{"formula": "free-standing (111) slab of polar orthorhombic (Pca21) HfO2 with 5 cation layers", "case": "polar axis along c, 4 O per surface replaced by 2 F each, per 45 Å² cell", "xc": "one-shot HSE06 on r2SCAN+rVV10 orbitals and geometries", "remark": "not checked against measurements; includes the effect of the field from its faces' net charge", "surface excess energy per unit area, averaged over the top and bottom surfaces and referenced to the crystal and free HF and H2O at 0 K [J/m²]": -0.971, "energy with respect to the bulk monoclinic (P21/c) phase and isolated HF and H2O molecules at 0 K [meV per cation]": -200.5}
{"formula": "free-standing (010) slab of polar orthorhombic (Pca21) Hf0.5Zr0.5O2 with 2 cation layers", "case": "P along c, Hf/Zr alternating planes, lateral lattice relaxed, areas as cut, bare slab", "xc": "HSE06 on r2SCAN+rVV10 geometries", "remark": "not checked against measurements; the film left that phase as it relaxed, and what it became depends on the search", "slab energy in excess of the bulk crystal divided by the total area of both surfaces [J/m²]": 0.629, "relative energy ΔE referenced to monoclinic P21/c bulk [meV per cation]": 587.7}
{"formula": "free-standing (001) slab of polar orthorhombic (Pca21) ZrO2 with 6 cation layers", "case": "polar axis ∥ c, adsorbate-free, P+ and P− faces refer to the as-cut slab", "xc": "PBEsol on r2SCAN+rVV10 geometries", "remark": "not checked against measurements; the film left that phase as it relaxed, and what it became depends on the search", "slab energy in excess of the bulk crystal divided by the total area of both surfaces [J/m²]": 1.373, "relative energy ΔE referenced to monoclinic P21/c bulk [meV per cation]": 433.6}
{"formula": "6-cation-layer free-standing (0001) slab of hexagonal wurtzite ZnO (P63mc)", "case": "cell: 2×2, cell area: 36 Å², adsorbates per cell: 1 × (Cl⁻ on positive face + H⁺ on negative face)", "xc": "r2SCAN on r2SCAN+rVV10 geometries", "remark": "not checked against measurements; unsure, as the film's gap is nearly or fully closed in r2SCAN+rVV10; includes the effect of the field from its faces' net charge", "slab energy in excess of the bulk crystal and free HCl at 0 K, divided by the total area of both surfaces [J/m²]": 0.830, "ΔE vs. bulk WZ (P63mc) + free HCl at 0 K [meV per cation]": 156.1}